Simulation summary

F-transfer step from adsorbed PF2 to the Ru(0001) surface, PF2* → PF* + F* by RPBE//rev-vdW-DF2 → activation barrier from the adsorbed reactant 0.73 eV
H-transfer step from adsorbed Mo(CH2CHCH2) to the Mo(111) surface, Mo(CH2CHCH2)* → Mo(CH2CCH2)* + H* by rev-vdW-DF2 (remark: this method missed its lab check) → activation barrier from the adsorbed reactant 0.77 eV
H-transfer step from adsorbed CH3CHCHCH2 to the Rh(111) surface, CH3CHCHCH2* → CH2CHCHCH2* + H* by optB88-vdW//rev-vdW-DF2 (remark: the same calculation in rev-vdW-DF2 missed its lab check) → activation barrier from the adsorbed reactant 0.63 eV
reaction Ir(EtCp)(cod)* → Ir(cyclo[C(CHCH3)CHCHCHCH])(cod)* + H* on Ir(111) precovered with 1.2 (EtCp) per nm², 1.61 nm² cell, cod: 1,5-cyclooctadiene by r2SCAN+rVV10//rev-vdW-DF2 (remark: the same calculation in rev-vdW-DF2 missed its lab check on clean surfaces' barriers; the barrier may be too high, as the path starts above the reactants' lowest state) → activation barrier from the adsorbed reactant 0.85 eV
the reaction RuO3* → RuO2* + O* on Al-terminated RuAl(100) by rev-vdW-DF2 (remark: this method missed its lab check) → activation barrier from the adsorbed reactant 0.32 eV, energy of the transition state relative to the gas-phase reactant -6.26 eV